3C-SiC in F-43m, cubic, Co interstitial (Co_i), in the most stable geometry along its diffusion pathway by GGA-PBEsol (remark: not checked against measurements) -> lowest principal value of the elastic dipole (positive if it expands the crystal) (charge 0) 10.7 eV, middle principal value of the elastic dipole (positive if it expands the crystal) (charge 0) 11.3 eV, highest principal value of the elastic dipole (positive if it expands the crystal) (charge 0) 11.6 eV
monoclinic HfO2 in P21/c, F on O's site next to F on O's site, in its lowest form at each charge by r²SCAN (remark: the supercell may bias an open shell's anisotropy; not checked against measurements) -> lowest principal value of the elastic dipole (positive if it expands the crystal) (charge -1, Fermi level at the valence band top) -5.8 eV, middle principal value of the elastic dipole (positive if it expands the crystal) (charge -1, Fermi level at the valence band top) 2.0 eV, highest principal value of the elastic dipole (positive if it expands the crystal) (charge -1, Fermi level at the valence band top) 3.2 eV
theta-Al2O3, W interstitial (W_i), in the most stable geometry along its diffusion pathway by GGA-PBEsol (remark: a rival form or path lies close; the supercell may bias an open shell's anisotropy; not checked against measurements) -> lowest principal value of the elastic dipole (positive if it expands the crystal) (charge +2, Fermi level at the valence band top) 16.9 eV, middle principal value of the elastic dipole (positive if it expands the crystal) (charge +2, Fermi level at the valence band top) 27.0 eV, highest principal value of the elastic dipole (positive if it expands the crystal) (charge +2, Fermi level at the valence band top) 30.8 eV